First-principles data

Calculations on the reaction of adsorbed TiCl₄ with adsorbed H to give adsorbed TiCl₃ and adsorbed HCl on Al-terminated γ-TiAl(110) with optB88-vdW//rev-vdW-DF2 (remark: the same calculation in rev-vdW-DF2 missed its lab check) yield an ETS − EIS, with the reactants adsorbed separately as the initial state of 2.32 eV.

Calculations on the reaction BH3* + F* → BH2* + HF* on Ir(211) with optB88-vdW//rev-vdW-DF2 (remark: the same calculation in rev-vdW-DF2 missed its lab check; an earlier saddle may be higher) yield an ETS − EIS, with the reactants adsorbed separately as the initial state of 0.64 eV.

Calculations on the reaction CH2CHCCH2O* + O* → CHCHCCH2O* + OH* on Ru(10-11) with RPBE//rev-vdW-DF2 yield an ETS − EIS, with the reactants adsorbed separately as the initial state of 1.30 eV.

With RPBE//rev-vdW-DF2, we obtain for the reaction CH2C(O)CHC(C)O* + O* → CH2C(O)CC(C)O* + OH* on Mo(321) an ETS − EIS, with the reactants adsorbed separately as the initial state of 1.77 eV.

With r2SCAN+rVV10//rev-vdW-DF2, we obtain for acac(ads) + HCOOH(ads) → Hacac(ads) + HCOO(ads) on Rh(211) (Hacac: acetylacetone (enol), acac: acetylacetonate) (remark: the same calculation in rev-vdW-DF2 missed its lab check; the saddle has no imaginary mode on a rigid slab; the barrier may be too low, as DFT didn't follow the whole path; the saddle is mainly another motion than the bond's breaking; the slab's lower magnetic state isn't used) an ETS − EIS, with the reactants adsorbed separately as the initial state of 0.10 eV.

Calculations on the SiH₄ + Cl → SiH₃ + HCl reaction with all species adsorbed on W(110) with optB88-vdW//rev-vdW-DF2 (remark: the same calculation in rev-vdW-DF2 missed its lab check; only an estimate, as no saddle converged) yield an ETS − EIS, with the reactants adsorbed separately as the initial state of 2.08 eV.

With r2SCAN+rVV10//rev-vdW-DF2, we obtain for the CH₂C(CH)O + O → CH₂C(C)O + OH reaction with all species adsorbed on Pt(111) (remark: the same calculation in rev-vdW-DF2 missed its lab check) an ETS − EIS, with the reactants adsorbed separately as the initial state of 1.54 eV.

With rev-vdW-DF2, we obtain for Si₂H₆* + F* → SiH₃SiH₂* + HF* on Ru/Si-terminated CsCl-type RuSi(110) (remark: this method missed its lab check; an adsorbate has partly split) an ETS − EIS, with the reactants adsorbed separately as the initial state of 1.36 eV.

With RPBE//rev-vdW-DF2, we obtain for the reaction Ta(CH₃)₃Cl₂* + Al(CH₃)₂* → Ta(CH₃)₃Cl* + Al(CH₃)₂Cl* on the Al-terminated Al₃Ta(110) surface (remark: an adsorbed state has a lower form, perhaps behind a barrier; only an estimate, as no saddle converged) an ETS − EIS, with the reactants adsorbed separately as the initial state of 0.56 eV.

Calculations on the reaction Co(acac)* + H* → Co* + Hacac* on Co/Si-terminated CoSi(100) (Hacac: acetylacetone (enol), acac: acetylacetonate) with r2SCAN+rVV10//rev-vdW-DF2 (remark: the same calculation in rev-vdW-DF2 missed its lab check; the energy of spin polarization is rev-vdW-DF2's; may be too high, as its change with spin is borrowed; the saddle is only one stage's, and another may be higher; DFT didn't follow the whole path; the slab's lower magnetic state isn't used) yield an ETS − EIS, with the reactants adsorbed separately as the initial state of 1.97 eV.

With optB88-vdW//rev-vdW-DF2, we obtain for the CH₃C(CH₂)N + O → CH₃C(CH)N + OH reaction with all species adsorbed on Co(0001) (remark: the same calculation in rev-vdW-DF2 missed its lab check) an ETS − EIS, with the reactants adsorbed separately as the initial state of 1.19 eV.

Calculations on the surface reaction MoOCl₄* + H* → MoOCl₃* + HCl* on the Si-terminated Mo₅Si₃(110) surface with RPBE//rev-vdW-DF2 yield an ETS − EIS, with the reactants adsorbed separately as the initial state of 1.98 eV.

Calculations on the reaction dmap* + N2H4* → Hdmap* + NH2NH* on Ni(111) (Hdmap: 1-dimethylamino-2-propanol, dmap: 1-dimethylamino-2-propoxide) with optB88-vdW//rev-vdW-DF2 (remark: the same calculation in rev-vdW-DF2 missed its lab check; the saddle is only one stage's, and another may be higher; DFT didn't follow the whole path) yield an ETS − EIS, with the reactants adsorbed separately as the initial state of 0.75 eV.

Calculations on H₂O_ads + O_ads → 2 OH_ads over Al₃Ti(110) with Al termination with r2SCAN+rVV10//rev-vdW-DF2 (remark: the same calculation in rev-vdW-DF2 missed its lab check) yield an ETS − EIS, with the reactants adsorbed separately as the initial state of 0.23 eV.

Calculations on the reaction Hf(NH2)Cl4* + H* → Hf(NH2)Cl3* + HCl* on Hf/N-terminated HfN(100) with r2SCAN+rVV10//rev-vdW-DF2 (remark: the same calculation in rev-vdW-DF2 missed its lab check; the program warned about an electronic state; close to its periodic image, so may depend on the cell's size; freeing the products takes more than this barrier; only an estimate, as no saddle converged; a reactant or product has no intact minimum) yield an ETS − EIS, with the reactants adsorbed separately as the initial state of 2.33 eV.

Calculations on the reaction ZrCl4* + Si* → ZrCl3* + SiCl* on Si-terminated ZrSi2(021) (axes c < a < b) with r2SCAN+rVV10//rev-vdW-DF2 (remark: the same calculation in rev-vdW-DF2 missed its lab check) yield an ETS − EIS, with the reactants adsorbed separately as the initial state of 0.71 eV.